Within HISS, N on O's site with added H near the interface of amorphous SiO2 on β-Ga2O3(-201) (3.1 Å into the β-Ga2O3 from interface 1) (remark: one site in one model; the passivant doesn't stay bonded at the defect; not checked against measurements) is found to have a binding energy of H relative to a free H atom (positive if bound), charge state +1 before and after binding of 4.27 eV and a binding energy (positive if bound) relative to a free H atom (Fermi level at the VBM of β-Ga2O3) of 5.95 eV.